Simulation summary

formula & space group & case & theory & remark & result \\
\hline
cubic ordered Mg$_{0.75}$Cd$_{0.25}$Te & #215 & point defect Ru$_\text{Cd}$, ordered alloy & G0W0 from r²SCAN + r²SCAN+rVV10 relaxation energies & spin-orbit coupling matters here, and is left out; less sure for a partly filled d or f shell; the host's gap may be too narrow; not converged with the cell's size; not checked against measurements & (2+/+) level relative to the valence band maximum 0.70 eV \\
Hf$_{0.5}$Zr$_{0.5}$O$_2$/SiO$_2$/(001) Si heterostructure & - & Si atom (bonded to 1 H at 1.72 Å and 4 Si at 2.33 to 2.52 Å; bonded to the added H; 7.4 Å into the Si from the Si/SiO2 interface at the channel's upper face) at interstitial H (charge -1; 7.4 Å into the Si from the Si/SiO2 interface at the channel's lower face) in a stack & PBEsol ΔSCF on HSE06 geometries & atoms' shifts narrowly missed their lab check; one small model of the interface; the frozen core made Si's shifts 12% too large in test molecules & Si 2p binding energy shift with respect to the average in the interior of defect-free silicon -0.38 eV; Si 2p core-level shift in the initial-state approximation, relative to the average for atoms inside the silicon in the absence of the defect -0.39 eV; final-state relaxation part of the Si 2p chemical shift vs. the average line inside defect-free silicon 0.01 eV \\
amorphous Ga-Zn-O with Ga:Zn = 2:1 & - & Ga atom (bonded to 4 O; 3.80 Å from the defect) at interstitial H (charge +1; as a hydroxyl; nearest metals Zn at 2.3 Å, Ga at 2.4 Å, Zn at 2.8 Å, Ga at 3.0 Å and Ga at 3.1 Å) & HSE06 on r²SCAN geometries & such values missed their lab check; a learned potential made the glass & ⁷¹Ga quadrupole coupling constant (C_Q) -21.4 MHz \\
clausthalite (PbSe) & - & point defect Pt$_\text{i}$ & DD-RSH-CAM & - & closest platinum–selenium distance, charge state 0 2.40 Å \\